compound; space group; system; method; result
ScNiPt₄; Cmmm, no. 65; -; MACE-MPA-0 (machine-learned potential); elastic Debye temperature 258.2 K
tetragonal Cr₂B; -; Cu_Cr, 1 in 16; PET-OMat-S (machine-learned potential); substitution energy 1.71 eV